First-principles data

Within r²SCAN, Ca2YAu in P4mm is found to have a field gradient Vzz (Au) of -4.46 ×10²¹ V/m², a field gradient's asymmetry (Au) of 0.00, a quadrupole coupling size (Au) of 59.0 MHz and a highest NQR line (Au) of 29.5 MHz. tetragonal CsBa2Mn2F11 in I4/mmm was studied in r2SCAN + spin-orbit coupling, where its orbital moments (spins along a, Mn) equals -0.003 μB. The point defect Mn_Ca in orthorhombic ordered Sr0.25Ca0.75Te in Cmmm (2b position, fractional coordinates 0.5, 0, 0, optimal growth conditions for forming the defect) was studied in r2SCAN+rVV10 with HSE06 band edges, where its formation energy with Fermi level at valence band top (charge +2) equals 0.68 eV, its formation energy with Fermi level at valence band top (charge +1) equals 0.36 eV and its formation energy with Fermi level at valence band top (charge 0) equals 0.42 eV. Within r²SCAN, monoclinic CaIrGaSn in C2/m is found to have a field gradient Vzz (Ir) of -8.07 ×10²¹ V/m² and a field gradient's asymmetry (Ir) of 0.70. Within r²SCAN, rhombohedral Ta3P6TeO24 in R3 is found to have a rms displacement at 298 K (Ta, c) of 0.074 Å, a rms displacement at 298 K (Ta, perpendicular to c) of 0.077 Å, a rms displacement at 298 K (P, c) of 0.086 Å, a rms displacement at 298 K (P, perpendicular to c) of 0.085 Å, a rms displacement at 298 K (Te, c) of 0.085 Å and a rms displacement at 298 K (Te, perpendicular to c) of 0.085 Å. monoclinic RbCrIO6 in C2 was studied in r2SCAN + spin-orbit coupling, where its orbital moments (spins along [0.39 0.10 1], Cr) equals -0.029 μB and its orbital moments (spins along [−0.03 1 −0.18], Cr) equals -0.028 μB. trigonal Sr3Te2S in P-3m1 was studied in HSE06 + spin-orbit coupling, where its undoped conductivity over relaxation time (900 K) equals 1.1e-05 ×10¹⁸ per Ω m s. Within r2SCAN + spin-orbit coupling, hexagonal RbYTe2 in P63/mmc is found to have a undoped conductivity over relaxation time (a, 600 K) of 1.4e-05 ×10¹⁸ per Ω m s. Within r²SCAN, orthorhombic Cu2SnSe2S in Cmc21 is found to have a rms displacement at 298 K (Cu, a) of 0.130 Å, a rms displacement at 298 K (Cu, b) of 0.133 Å, a rms displacement at 298 K (Cu, c) of 0.129 Å, a rms displacement at 298 K (Sn, a) of 0.101 Å, a rms displacement at 298 K (Sn, b) of 0.103 Å and a rms displacement at 298 K (Sn, c) of 0.099 Å. Within r²SCAN, tetragonal Ba2Pd4AuGe3 in P-4m2 is found to have a quadrupole coupling size (Au) of 154 MHz and a highest NQR line (Au) of 76.8 MHz. Within r²SCAN, cubic ordered Ga0.75Al0.25N in P-43m (remark: signs depend on the cell's orientation) is found to have a Pockels coefficient (r41) of 0.15 pm/V. Within r²SCAN, Ir-193 Mossbauer data on tetragonal IrPd4Zn5 in P4/mmm is found to have a quadrupole splitting (Ir) of 0.64 mm/s, a field gradient Vzz (Ir) of 4.18 ×10²¹ V/m² and a field gradient's asymmetry (Ir) of 0.00. monoclinic Ag4CdGe2S7 in Cc was studied in r2SCAN + spin-orbit coupling (remark: The undoped crystal's own electrons and holes change the coefficient by 10 μV/K or more up to 10¹⁸ per cm³ at 900 K, and the second set's often at heavier doping and lower temperature too. Those values hang on the gap, and on giving electrons and holes the same relaxation time. r2SCAN usually makes a gap too narrow. HSE06 gives these bands a gap of 1.85 eV), where its undoped conductivity over relaxation time (600 K) equals 0.00012 ×10¹⁸ per Ω m s. The point defect Br_Se in tetragonal BaCuSeF in P4/nmm (optimal growth conditions for forming the defect) was studied in r2SCAN with HSE06 band edges, where its formation energy with Fermi level at valence band top (charge +1) equals 0.45 eV. Within r2SCAN with HSE06 band edges, the point defect Ta_Al in tetragonal aluminum tantalate in I41md is found to have a transition level below conduction band (-1/-2) of 0.19 eV. monoclinic AcFeN3 in C2/m was studied in r2SCAN + spin-orbit coupling, where its orbital moments (spins along [−0.73 0.15 1], Fe) equals 0.036 μB and its orbital moments (spins along [0.64 −0.07 1], Fe) equals 0.045 μB. Within r²SCAN, Au-197 Mossbauer data on tetragonal Au2NiAl in P4/mmm is found to have a quadrupole splitting (Au) of -1.46 mm/s, a field gradient Vzz (Au) of -13.7 ×10²¹ V/m² and a field gradient's asymmetry (Au) of 0.20. Within r2SCAN with HSE06 band edges, the point defect O_N in trigonal Sr3P6O6N8 in P-3 (6g, (x, y, z) = (0.03, 0.33, 0.39), μi fixed by the compound's decomposition phases) is found to have a formation energy with Fermi level in mid gap of 1.58 eV. Within r²SCAN, monoclinic Sr2MgReO6 in C2/m is found to have a spin wave stiffness of 652 meV Å² and an exchange stiffness of 2.1 pJ/m. CaO2 in C2/c was studied in r²SCAN, where its electron polaron mass equals 5.5 m_e. hexagonal Mg4RuPtGe2 in P-6m2 was studied in r²SCAN, where its field gradient Vzz (Pt) equals 7.69 ×10²¹ V/m² and its field gradient's asymmetry (Pt) equals 0.00. an a-Ti0.8Hf0.2O1.22N0.52/GaN stack was studied in r2SCAN with hybrid band edges (remark: a learned potential made the glass; this method failed a lab check: barrier for electrons), where its electron barrier equals 0.047 eV. monoclinic CuAuZn4 in C2/m was studied in r²SCAN, where its field gradient Vzz (Au) equals -3.05 ×10²¹ V/m² and its field gradient's asymmetry (Au) equals 0.67. Within r2SCAN+rVV10, TlCaHgBr5 in C2/c is found to have a field gradient Vzz (Hg) of -10.2 ×10²¹ V/m², a field gradient's asymmetry (Hg) of 0.10, a quadrupole coupling size (Hg) of 95.2 MHz and a highest NQR line (Hg) of 47.7 MHz. tetragonal Hf2FeIr in P4/mmm was studied in r²SCAN, where its field gradient Vzz (Ir) equals -12.4 ×10²¹ V/m², its field gradient's asymmetry (Ir) equals 0.00, its quadrupole coupling size (Ir) equals 244 MHz and its highest NQR line (Ir) equals 122 MHz. Within r2SCAN + spin-orbit coupling, tetragonal NiRhIrPd in P4mm is found to have a magnetic anisotropy constant of 1.30 MJ/m³ and a magnetic anisotropy energy of 0.44 meV per magnetic atom. tetragonal CoCuZnGa in P4mm was studied in r²SCAN (remark: With all its spins parallel, the crystal lies 20 meV per spin above this order in r2SCAN, which is far less than in the model. So its spins don't follow the model, and none of these values can be relied on), where its Curie Weiss temperature equals -137 K. Within r2SCAN with HSE06 band edges, the point defect B_i in tetragonal rutile tin dioxide (optimal growth conditions for forming the defect) (remark: further charges may be stable) is found to have a formation energy with Fermi level at valence band top (charge +3) of -5.89 eV, a formation energy with Fermi level at valence band top (charge +2) of -3.27 eV, a formation energy with Fermi level at valence band top (charge +1) of -0.53 eV and a formation energy with Fermi level at valence band top (charge 0) of 2.29 eV. Within HSE06, interstitial Au in amorphous LaAlO3 (mean over sites) (remark: this method missed its lab check; a learned potential made the glass) is found to have a vertical level above valence band (charge 0 to -1) of 4.13 eV, a vertical level below conduction band (charge 0 to -1) of 1.14 eV, a vertical level above valence band (charge -1 to 0) of 1.32 eV and a vertical level below conduction band (charge -1 to 0) of 3.95 eV. monoclinic KCu4AsS4 in P21 (with r2SCAN cell and atomic positions) was studied in G0W0@r2SCAN, plus r2SCAN's shift by spin-orbit coupling, where its calculated least direct gap equals 2.22 eV. FeNiB in Pnma was studied in r2SCAN + spin-orbit coupling, where its orbital moments (spins along a, Fe) equals 0.046 μB, its orbital moments (spins along b, Fe) equals 0.044 μB and its orbital moments (spins along b, Ni) equals 0.017 μB. Within r²SCAN, Au-197 Mossbauer data on monoclinic Au2Ga2Se3S in C2 is found to have a quadrupole splitting (Au) of -4.14 mm/s, a field gradient Vzz (Au) of -38.6 ×10²¹ V/m² and a field gradient's asymmetry (Au) of 0.26.